Task: estimate the PBEsol ΔSCF on r2SCAN+rVV10 geometries result for a surface Hf atom (bonded to 6 O, and to F of the adsorbate; 3.7 Å below the adsorbate-free surface's top heavy atom) beside intact adsorbed WF6 on HfO2 (amorphous, 6.7 surface F per nm²) (surface concentration Γ = 0.84 nm⁻²) (remark: its lab check passed, but had no case like this; one small patch, and a learned potential made the glass; the surface is metastable, as it has a lower form; a bond of the surface opens; less sure for a transition metal in a compound).
Answer: Hf 4f7/2 chemical shift referenced to the substrate's own Hf 4f7/2 line 0.34 eV